Simulation summary

formula & case & theory & remark & ⁵⁹Co principal hyperfine coupling constant (smallest in magnitude) [MHz] & cobalt-59 hyperfine coupling tensor eigenvalue with the second-largest absolute value [MHz] & ⁵⁹Co principal hyperfine coupling constant of largest magnitude [MHz] & core-polarization contribution to the isotropic hyperfine coupling of ⁵⁹Co [MHz] \\
\hline
silicon-I & Co_{i}-Ga_{Si} pair, charge 0, spin 1, about C3v symmetry, nucleus: Co with 1 Ga at 2.43 Å and 9 Si at 2.45 to 2.76 Å, part of the defect and with the most spin & DFT-HSE06 & transition-metal guests' couplings missed their lab check; the orbital term is left out, and may be large & -111 & -137 & -137 & -229 \\